Computed values

## AgCu<sub>2</sub>MnS<sub>4</sub> (I-42m, no. 121)
DFT-r2SCAN results
electric field gradient (EFG) V<sub>zz</sub> at silver nuclei: 3.27 ×10²¹ V/m²
quadrupole asymmetry parameter for silver: 0.00
electric field gradient (EFG) V<sub>zz</sub> at copper nuclei: -0.78 ×10²¹ V/m²
quadrupole asymmetry parameter for copper: 0.00
absolute value of the nuclear quadrupole coupling constant of copper: 4.13 MHz
highest ν<sub>NQR</sub>(Cu): 2.06 MHz

## Ca<sub>8</sub>PdAu<sub>2</sub> (Cm, no. 8)
DFT-r2SCAN results
electric field gradient (EFG) V<sub>zz</sub> at palladium nuclei: 2.32 ×10²¹ V/m²
quadrupole asymmetry parameter for palladium: 0.40
absolute value of the nuclear quadrupole coupling constant of palladium: 37.0 MHz
highest ν<sub>NQR</sub>(Pd): 10.8 MHz

## La<sub>3</sub>BiS<sub>2</sub> (P-3m1, no. 164)
r2SCAN+rVV10 results
electric field gradient (EFG) V<sub>zz</sub> at bismuth nuclei: 0.85 ×10²¹ V/m²
quadrupole asymmetry parameter for bismuth: 0.00
absolute value of the nuclear quadrupole coupling constant of bismuth: 8.66 MHz
highest ν<sub>NQR</sub>(Bi): 1.44 MHz
electric field gradient (EFG) V<sub>zz</sub> at sulfur nuclei: -0.63 ×10²¹ V/m²
quadrupole asymmetry parameter for sulfur: 0.00

## BaAg<sub>2</sub>Al<sub>6</sub> (P4/mmm, no. 123)
DFT-r2SCAN results
electric field gradient (EFG) V<sub>zz</sub> at barium nuclei: 4.20 ×10²¹ V/m²
quadrupole asymmetry parameter for barium: 0.00
absolute value of the nuclear quadrupole coupling constant of barium: 24.0 MHz
highest ν<sub>NQR</sub>(Ba): 12.0 MHz
electric field gradient (EFG) V<sub>zz</sub> at silver nuclei: -3.13 ×10²¹ V/m²
quadrupole asymmetry parameter for silver: 0.00

## Fe<sub>3</sub>Pd (P4/mmm, no. 123)
DFT-r2SCAN results
electric field gradient (EFG) V<sub>zz</sub> at palladium nuclei: -2.94 ×10²¹ V/m²
quadrupole asymmetry parameter for palladium: 0.00
absolute value of the nuclear quadrupole coupling constant of palladium: 46.9 MHz
highest ν<sub>NQR</sub>(Pd): 14.1 MHz

## ScNi<sub>2</sub>Sn (P6<sub>3</sub>/mmc, no. 194)
DFT-r2SCAN results
electric field gradient (EFG) V<sub>zz</sub> at scandium nuclei: -1.97 ×10²¹ V/m²
quadrupole asymmetry parameter for scandium: 0.00
absolute value of the nuclear quadrupole coupling constant of scandium: 10.5 MHz
highest ν<sub>NQR</sub>(Sc): 2.24 MHz
electric field gradient (EFG) V<sub>zz</sub> at nickel nuclei: -3.93 ×10²¹ V/m²
quadrupole asymmetry parameter for nickel: 0.00

## rubidium hypophosphite (RbH<sub>2</sub>PO<sub>2</sub>) (Pnma, no. 62)
DFT-r2SCAN results
electric field gradient (EFG) V<sub>zz</sub> at rubidium nuclei: 2.71 ×10²¹ V/m²
quadrupole asymmetry parameter for rubidium: 0.49
absolute value of the nuclear quadrupole coupling constant of rubidium: 8.74 MHz
highest ν<sub>NQR</sub>(Rb): 4.54 MHz
electric field gradient (EFG) V<sub>zz</sub> at phosphorus nuclei: -1.94 ×10²¹ V/m²
quadrupole asymmetry parameter for phosphorus: 0.23

## Tl<sub>3</sub>LaSb<sub>2</sub>Se<sub>6</sub> (C2/m, no. 12)
r2SCAN+rVV10 results
electric field gradient (EFG) V<sub>zz</sub> at lanthanum nuclei: 5.01 ×10²¹ V/m²
quadrupole asymmetry parameter for lanthanum: 0.40
absolute value of the nuclear quadrupole coupling constant of lanthanum: 24.9 MHz
highest ν<sub>NQR</sub>(La): 5.26 MHz
electric field gradient (EFG) V<sub>zz</sub> at antimony nuclei: -2.07 ×10²¹ V/m²
quadrupole asymmetry parameter for antimony: 0.34

## TlYSeS (P6<sub>3</sub>mc, no. 186)
r2SCAN+rVV10 results
electric field gradient (EFG) V<sub>zz</sub> at sulfur nuclei: 0.69 ×10²¹ V/m²
quadrupole asymmetry parameter for sulfur: 0.00
absolute value of the nuclear quadrupole coupling constant of sulfur: 1.16 MHz
highest ν<sub>NQR</sub>(S): 0.580 MHz

## CoGe<sub>13</sub>Si<sub>17</sub>P (Pm, no. 6)
DFT-r2SCAN results
electric field gradient (EFG) V<sub>zz</sub> at cobalt nuclei: -3.60 ×10²¹ V/m²
quadrupole asymmetry parameter for cobalt: 0.50
absolute value of the nuclear quadrupole coupling constant of cobalt: 36.5 MHz
highest ν<sub>NQR</sub>(Co): 7.63 MHz
electric field gradient (EFG) V<sub>zz</sub> at phosphorus nuclei: -6.48 ×10²¹ V/m²
quadrupole asymmetry parameter for phosphorus: 0.31

## Y2RuIrAl (Imm2)
DFT-r2SCAN results
electric field gradient (EFG) V<sub>zz</sub> at aluminum nuclei: 4.59 ×10²¹ V/m²
quadrupole asymmetry parameter for aluminum: 0.52
absolute value of the nuclear quadrupole coupling constant of aluminum: 16.3 MHz
highest ν<sub>NQR</sub>(Al): 4.66 MHz

## MnTiTe3 (R-3)
r2SCAN+rVV10 results
electric field gradient (EFG) V<sub>zz</sub> at manganese nuclei: -0.51 ×10²¹ V/m²
quadrupole asymmetry parameter for manganese: 0.00
absolute value of the nuclear quadrupole coupling constant of manganese: 4.10 MHz
highest ν<sub>NQR</sub>(Mn): 1.23 MHz
electric field gradient (EFG) V<sub>zz</sub> at titanium nuclei: -0.72 ×10²¹ V/m²
quadrupole asymmetry parameter for titanium: 0.00